Benchmark for ErCo4Ge2 (P42/mnm)

### Lattice constant c
| source | value | notes |
|---|---|---|
| DFT (PBE) | 3.689 Å | calculated |
| measured | 3.743 Å | ZrFe4Si2 type |

### Lattice constant a
| source | value | notes |
|---|---|---|
| DFT (PBE) | 7.23 Å | calculated |
| measured | 7.217 Å | ZrFe4Si2 type |